Q: What does r²SCAN give for an O atom (bonded to 4 Zn; 3.98 Å from the defect) at interstitial H (charge -1; as a hydroxyl; nearest metals Zn at 2.4 Å, Zn at 2.5 Å, Zn at 2.5 Å, Zn at 2.8 Å and Zn at 3.1 Å) in amorphous Ga-Zn oxide (Ga:Zn = 1:5) (remark: such values missed their lab check; a learned potential made the glass; it may ionize in a larger cell; metals trap two of the electrons, and in HSE06 such forms are almost never as stable as charge +1)?
A: The oxygen-17 quadrupolar coupling C_Q is 1.52 MHz and the asymmetry parameter η of the electric field gradient tensor is 0.85.

Task: estimate the r2SCAN+rVV10 result for yttrium and vanadium co-doped ZrO2, monoclinic P21/c polymorph, 6.25% and 6.25% of cation sites respectively (no applied stress, one SQS realization with cell contents Zr28Y2V2O64).
Answer: mean Bader charge on Y atoms 2.24 e, mean Bader charge on Zr atoms 2.68 e, mean Bader charge on V atoms 2.36 e and mean Bader charge on O atoms -1.32 e

Q: What does HSE06 give for the Ga_Zr–N_O pair in m-ZrO2 (ground-state configuration in each charge state) (remark: not checked against measurements)?
A: The defect relaxation volume in charge state +3 at EF = E_VBM is 6.1 Å³ and the relaxation volume in charge state +3 with the Fermi level at the conduction band minimum is 4.4 Å³.

Task: estimate the ωB97M-V//ωB97X-D3(BJ) result for the gas-phase dissociative ionization e⁻ + TiCl4(thf) → TiCl4 + THF⁺ + 2 e⁻ (thf: tetrahydrofuran) (remark: not checked against measurements).
Answer: thermochemical onset at 0 K 9.84 eV

Task: estimate the r2SCAN+rVV10 result for rock-salt Zn0.67Mg0.33O with 2.08% Si substitution and 2.08% compensating cation vacancies (both per cation site) (no applied stress, one SQS realization with cell contents Zn30Mg16SiO48) (remark: this method missed its lab check).
Answer: relative energy (wurtzite phase = 0) -9.9 meV per formula unit

Task: estimate the rev-vdW-DF2 result for the reaction SiCl2F* → SiCl2* + F* on Si-terminated HfSi(210) (axes b < c < a).
Answer: dTS(F-Si), breaking bond 2.38 Å, imaginary frequency of the transition state (magnitude, rigid slab) 157 cm^-1, net Bader charge of the adsorbate at the transition state -0.97 e and ZPE correction to the forward barrier -0.02 eV

Q: What does r²SCAN give for TiO2 [P42/mnm] (rutile structure, uniaxial tensile stress along [110]) (remark: past the first instability in r2SCAN)?
A: The σ_true at 1% tensile strain is 4.11 GPa, the σ_true at 2.5% tensile strain is 9.71 GPa, the σ_true at 5% tensile strain is 17.6 GPa, the σ_true at 7.5% tensile strain is 23.5 GPa, the σ_true at 10% tensile strain is 27.3 GPa and the σ_true at 12.5% tensile strain is 29.4 GPa.

Q: What does HISS give for an O vacancy with added Cl near the interface of Al2O3 on In0.5Ga0.5As(001) terminated by As (1.0 Å deep in a-Al2O3 from interface 1 (top As-terminated (001) surface of In0.5Ga0.5As)) (remark: one site in one model; a metastable level in HSE06; the defect moves or rebonds away from this site; includes a wider rearrangement of the stack; the same calculation in HSE06 missed its lab check)?
A: The (0/-1) charge transition level above the VBM of In0.5Ga0.5As is 0.45 eV.

Task: estimate the r²SCAN result for decohesion between adjacent (211) planes in CoSi2 [Fm-3m] (fluorite phase, cleavage across a 1.08 Å interlayer gap, exposing cobalt and silicon on each face) (remark: not checked against measurements).
Answer: ideal work of separation to form two surfaces relaxed with (1×1) periodicity 4.17 J m-2, sum of the unrelaxed surface energies of the two cleavage faces (γ1 + γ2) 4.44 J m-2, maximum traction under rigid separation 32.1 GPa, critical opening δc at peak cohesive stress 0.51 Å and unrelaxed cleavage energy per broken bond 0.60 eV

Q: What does RPBE//r2SCAN+rVV10 give for the reaction O-H* + Zr(NMe2)4 → O-Zr(NMe2)3* + HNMe2 (first ligand exchange) on a-SiO2 at a surface coverage of 4.1 OH/nm² (cell area 1.45 nm²) (remark: r2SCAN+rVV10 missed its lab check on barriers; a higher saddle may lie on the way; a lower path may exist; one patch of a glass that a learned potential made; other bonds change too; the saddle covers only a later part of the step; the saddle covers only part of the step)?
A: The E(TS) − E(adsorbed products) is 0.16 eV.

Task: estimate the RPBE ΔSCF on r2SCAN+rVV10 geometries result for a C atom (bonded to 2 H, C and I) of intact adsorbed EtI on clean W(110) (0.88 nm⁻² coverage) (remark: its lab check passed, but had no case like this; at best metastable, as a reacted form is lower).
Answer: EB(C 1s) (EF = 0, calibrated to one experimental line) 283.97 eV

Task: estimate the r2SCAN with a full core hole result for an O atom (neighbours In at 2.05 Å (which has 4 O), In at 2.09 Å (5 O), In at 2.10 Å (6 O); 2.91 Å from the defect) at an O vacancy (charge 0; the missing O was bonded to 4 In; nearest metals In at 1.9 Å, In at 2.1 Å, In at 2.3 Å, In at 2.8 Å and In at 3.9 Å) in In2O3 in the amorphous state (broadening = 1 eV, energy calibrated to expt. ZnO peak) (remark: not checked against measurements; a learned potential made the glass; the structure isn't a minimum in HSE06; it may ionize in a larger cell).
Answer: O K-edge σ_abs at peak 1 of 2 0.85 Mb and maximum cross-section σ_max of O K-edge absorption peak 2 of 2 0.70 Mb